First-principles data

RPBE//rev-vdW-DF2 predicts that the reaction Rh(acac)(CO)2* → Rh(CO)2* + acac* on Rh(211) precovered with 1.7 acac per nm² (1.78 nm² cell, acac: acetylacetonate) (remark: it binds differently on the clean surface) has an energy of the transition state less that on the clean surface, both relative to the gas of 2.18 eV. rev-vdW-DF2 gives the reaction HCOOH* → COOH* + H* on Ru(10-15) precovered with 1.8 PhEt per nm² (1.69 nm² cell, PhEt: ethylbenzene) (remark: this method missed its lab check on clean surfaces' barriers; the clean surface was searched harder than the layer; the saddle is mainly another motion than the bond's breaking; the clean surface's cell may differ in width; the clean surface's value is doubtful) an energy of the transition state less that on the clean surface, both relative to the gas of 0.01 eV.